Computed values

TiZnBaSe₄(1 0 1) slab (P4/nbm), d_slab = 9.6 Å by mBEEF → electron affinity 3.77 eV
InAlP2 (I-42d), (110) surface, 8.0 Å film by WC → electron affinity 4.00 eV